PBEsol+D3(BJ) gives ordered Cs0.5Rb0.5LiHgTe2 in Cmm2 (remark: doubtful: it includes the strain energy of another functional's geometry) a ΔE_mix vs. Cmme CsLiHgTe2 and Cmme RbLiHgTe2 of 1.713 meV atom⁻¹.